* a free-standing (001) film of 6 cation layers cut from antipolar orthorhombic (Pbca) ZrO2, indexed on a 10.1 × 5.3 × 5.1 Å cell, bare: r²SCAN+rVV10 (remark: not checked against measurements) average Bader charge on the cations of cation plane 1, counting inwards from the surface (mean of the two sides) 2.59 e, average Bader charge on the cations of cation plane 2, counting inwards from the surface (mean of the two sides) 2.67 e, average Bader charge on the cations of cation plane 3, counting inwards from the surface (mean of the two sides) 2.68 e
* free-standing (011) slab of polar orthorhombic (Pca21) Hf0.5Zr0.5O2 with 8 cation layers, polar axis along c, alternating Hf/Zr layers, substitution of 2 F for one O, 1 per face per 37 Å² cell, face polarity labels taken from the as-cut slab: r²SCAN+rVV10 (remark: not checked against measurements; the film left that phase as it relaxed, and what it became depends on the search) average Bader charge per cation in cation layer 1 from the P+ surface 2.64 e, average Bader charge per cation in cation layer 2 from the P+ surface 2.68 e, average Bader charge per cation in cation layer 3 from the P+ surface 2.66 e, average Bader charge per cation in cation layer 4 from the P+ surface 2.67 e, average Bader charge per cation in cation layer 5 from the P+ surface 2.68 e, average Bader charge per cation in cation layer 6 from the P+ surface 2.67 e
* a free-standing (111) film of 5 cation layers cut from polar orthorhombic (Pca21) HfO2, polar axis c, with 2 × (O replaced by 2 F) on each face per 45 Å² cell: r²SCAN+rVV10 (remark: not checked against measurements; it may have no barrier to the lower form; only metastable) average Bader charge per cation in cation layer 1 from the P+ surface 2.67 e, average Bader charge per cation in cation layer 2 from the P+ surface 2.67 e, average Bader charge per cation in cation layer 3 from the P+ surface 2.66 e, average Bader charge per cation in cation layer 4 from the P+ surface 2.67 e, average Bader charge per cation in cation layer 5 from the P+ surface 2.69 e